mBEEF run on GdTe2 [P4/nmm], +2% uniaxial strain along [001], other dimensions held finished: spin polarisation of the electronic states near the Fermi level = -16.19 %, largest local magnetic moment (spin contribution) = 6.842 Bohr magnetons